First-principles data

Compound  Case  Theory  Remark  ⁷¹Ga quadrupolar coupling constant C_Q [MHz]
amorphous form of InGaZnO4  Ga atom (bonded to 5 O at 1.89 to 2.13 Å), undefected host, quenched structure no. 5  HSE06 on r²SCAN geometries  such values missed their lab check; a learned potential made the glass  -20.5